Calculated properties

tetragonal (P42/nmc) HfO2 with Ti on 12.5% of the cation sites, clamped to the polar phase's (001) plane at -2% biaxial strain, in its own lowest orientation, one quasi-random Hf28Ti4O64 cell by r²SCAN+rVV10 (remark: this method missed its lab check; the tetragonal cell is distorted, and is tetragonal only on average) -> ΔE vs. polar Pca21 film 24.6 meV per formula unit
tetragonal (P42/nmc) ZrO2, clamped to the polar phase's (101) plane at -3% biaxial strain, in its own lowest orientation by r²SCAN+rVV10 (remark: this method missed its lab check) -> ΔE vs. polar Pca21 film 19.8 meV per formula unit
monoclinic (P21/c) Hf0.5Zr0.5O2 with Sc on 12.5% of the cation sites and compensating vacancies on 3.12% of the O sites, clamped to the polar phase's (111) plane at +2% biaxial strain, in its own lowest orientation, one quasi-random Hf14Zr14Sc4O62 cell by DFT (LDA) (remark: not checked against measurements; the polar phase is strongly distorted) -> ΔE vs. polar Pca21 film 14.7 meV per formula unit
O-deficient t-ZrO2 (P42/nmc) with 3.12% of O sites vacant and uncompensated, clamped to the polar phase's (001) plane at -2% biaxial strain, in its own lowest orientation, Zr32O62 cell by DFT-r2SCAN (remark: the same calculation in r2SCAN+rVV10 missed its lab check) -> ΔE vs. polar Pca21 film 10.8 meV per formula unit
antipolar orthorhombic (Pbca) HfO2 with Sc on 6.25% of the cation sites and compensating vacancies on 1.56% of the O sites, clamped to the polar phase's (111) plane at +3% biaxial strain, in its own lowest orientation, one quasi-random Hf30Sc2O63 cell by DFT-PBEsol (remark: not checked against measurements) -> ΔE vs. polar Pca21 film 8.9 meV per formula unit
antipolar Pbca phase of HfO2 with Gd substituted on 6.25% of the cation sites and 1.56% of the O sites vacant for charge compensation, clamped to the polar phase's (111) plane at -1% biaxial strain, in its own lowest orientation, one quasi-random Hf30Gd2O63 cell by DFT-PBEsol (remark: not checked against measurements) -> ΔE vs. polar Pca21 film -11.7 meV per formula unit
antipolar orthorhombic (Pbca) ZrO2 with Sn on 6.25% of the cation sites, clamped to the polar phase's (111) plane at +2% biaxial strain, in its own lowest orientation, one quasi-random Zr30Sn2O64 cell by DFT-PBEsol (remark: not checked against measurements) -> ΔE vs. polar Pca21 film 7.3 meV per formula unit
antipolar Pbca phase of HfO2 with La and Ta substituted on 6.25% and 6.25% of the cation sites, respectively, clamped to the polar phase's (001) plane at -2% biaxial strain, in its own lowest orientation, one quasi-random Hf28La2Ta2O64 cell by DFT-PBEsol (remark: not checked against measurements) -> ΔE vs. polar Pca21 film -43.6 meV per formula unit
antipolar Pbca phase of HfO2 with La substituted on 6.25% of the cation sites and 1.56% of the O sites vacant for charge compensation, clamped to the polar phase's (001) plane at -3% biaxial strain, in its own lowest orientation, one quasi-random Hf30La2O63 cell by DFT-r2SCAN (remark: not checked against measurements) -> ΔE vs. polar Pca21 film -73.9 meV per formula unit